First-principles data

MgCu2-type BaPd2 by r²SCAN+rVV10 => mean atomic volume 21.0 Å^3/atom